PBEsol on HSE06 geometries predicts that the N(O)–Vac(Al) complex in α-aluminum(III) oxide (R-3c) (defect charge -1, electron spin 1/2, point symmetry ~C1) has a net spin on all the Al atoms of 0.02 electrons, a net spin on all the N atoms of 0.77 electrons and a net spin on all the O atoms of 0.21 electrons.
DD-PBE0 on HSE06 geometries gives the Al(Ti)–Vac(O) complex in rutile titanium(IV) oxide (defect charge +2, electron spin 1/2, point symmetry ~C1) a net spin on all the Al atoms of -0.01 electrons, a net spin on all the O atoms of 1.05 electrons and a net spin on all the Ti atoms of -0.04 electrons.
DD-PBE0 on HSE06 geometries predicts that Al on Si's site next to interstitial O in beta-Si3N4 (P63/m) (charge 0, spin 1/2, about C1 symmetry) has a net spin on all the Al atoms of 0.00 electrons, a net spin on all the N atoms of 0.52 electrons, a net spin on all the O atoms of 0.47 electrons and a net spin on all the Si atoms of 0.02 electrons.
hybrid DFT (HSE06) gives the Al(Si)–N(Si) complex in elemental silicon (q = -1, S = 1/2, approximate Cs symmetry) a net spin on all the Al atoms of 0.01 electrons, a net spin on all the N atoms of 0.09 electrons and a net spin on all the Si atoms of 0.90 electrons.
hybrid DFT (HSE06) gives As on Al's site in wurtzite AlN (P63mc) (charge -1, spin 1/2, about Cs symmetry) (remark: this charge is never the stable one) a net spin on all the Al atoms of 0.14 electrons, a net spin on all the As atoms of 0.47 electrons and a net spin on all the N atoms of 0.39 electrons.
PBEsol on HSE06 geometries gives the Al(Zn)–O(i) complex in indium gallium zinc oxide (P2/m) (Ga/Zn row ordering, 0 charge state, spin-1/2, near-C1 symmetry) (remark: this charge is never the stable one) a net spin on all the Al atoms of -0.01 electrons, a net spin on all the Ga atoms of 0.01 electrons, a net spin on all the In atoms of 0.00 electrons, a net spin on all the O atoms of 0.98 electrons and a net spin on all the Zn atoms of 0.02 electrons.
r2SCAN on HSE06 geometries gives Al on Hf's site in HfZrO4 (Pc) (polar orthorhombic phase, Hf and Zr in alternate (001) planes, charge 0, spin 1/2, about C1 symmetry) (remark: a lower, rearranged state exists) a net spin on all the Al atoms of -0.01 electrons, a net spin on all the Hf atoms of -0.01 electrons, a net spin on all the O atoms of 1.03 electrons and a net spin on all the Zr atoms of -0.01 electrons.
DD-PBE0 on HSE06 geometries gives the Al(Hf)–H(i) complex in monoclinic hafnium(IV) oxide (P21/c) (defect charge -1, electron spin 1/2, point symmetry ~C1) (remark: this charge is never the stable one) a net spin on all the Al atoms of 0.00 electrons, a net spin on all the H atoms of 0.01 electrons, a net spin on all the Hf atoms of 0.64 electrons and a net spin on all the O atoms of 0.36 electrons.
PBEsol on HSE06 geometries gives the Al(Ga)–O(i) complex in monoclinic gallium sesquioxide (defect charge +1, S = 1/2, Ga position (6 × O, d_avg = 2.00 Å), ~C1 point symmetry) a net spin on all the Al atoms of 0.00 electrons, a net spin on all the Ga atoms of 0.00 electrons and a net spin on all the O atoms of 1.00 electrons.
r2SCAN on HSE06 geometries predicts that the Al(Si)–H(i) complex in α-quartz silicon(IV) oxide (P3221) (defect charge -1, electron spin 1/2, point symmetry ~C1) (remark: this charge is never the stable one) has a net spin on all the Al atoms of 0.00 electrons, a net spin on all the H atoms of 0.81 electrons, a net spin on all the O atoms of 0.18 electrons and a net spin on all the Si atoms of 0.00 electrons.